First-principles data

According to hybrid DFT (HSE06), Pb substituting for Ge in Cd2GeAs4 (space group Pnma) (1 in 4) has a calculated largest energy gap near the Fermi level of 0.576 eV and a calculated energy gap between occupied and unoccupied states of 0.576 eV.

At the hybrid DFT (HSE06) level, Sc3RhNi2Sn3 (10-10) (space group P-62m, No. 189) (thickness t = 12.6 Å) shows an electron work function of 3.69 eV.

According to hybrid DFT (HSE06), the neutral Sb vacancy (V_Sb) (site 2 of 4) in In6AlSb7 (space group I-4m2, No. 119) (28-atom supercell) has a calculated energy gap between occupied and unoccupied states of 0.000 eV.

At the DFT (r2SCAN) level, In substituting for Fe in Li2FeBr4 (space group Cmmm) (1 in 4) shows an a of 7.742 angstrom, a unit-cell parameter b of 11.13 angstrom, a lattice parameter c of 3.849 angstrom, an average of the 6 shortest interatomic distances from the doping site of 2.755 angstrom and a change in average atomic volume of 1.816 %.

At the mBEEF level, Cs4RhO4 (010) (space group C2/m, No. 12) (thickness t = 13.2 Å) shows an EA of 2.75 eV.

According to PET-OMat-S (machine-learned potential), a neutral P-on-Ca antisite in CaRh4P3 (space group P4/mmm) (32-atom cell, from the pure elements) has an energy of formation of 3.53 eV.

According to DFT (r2SCAN), a substitutional Ag impurity at the Cu site (Ag_Cu) in Cu2InFeSe4 (space group I-42m, No. 121) (1/8 substitution) has a substitution energy of 0.28 eV.

At the rVV10 level, Bi2S2Te (space group R-3m) shows an average volume per atom of 29.7 Å³/atom.

At the SevenNet-l3i5 (machine-learned potential) level, Pd2In2Ga (space group Cm) shows an average volume per atom of 19.8 Å³/atom.

According to DFT-PBEsol, Pd2Au5Hg2 (space group C2/m) has a ΔE_f of -0.06 eV atom⁻¹.

At the BEEF-vdW level, rock-salt ZrN shows an electronic DOS in a window of about ±0.4 eV centered on the Fermi energy of 0.330 states/eV per atom.

At the DFT (r2SCAN) level, Pd15AgSn4 (space group P4/mmm, No. 123) shows an a of 4.005 angstrom and a lattice parameter c of 19.85 angstrom.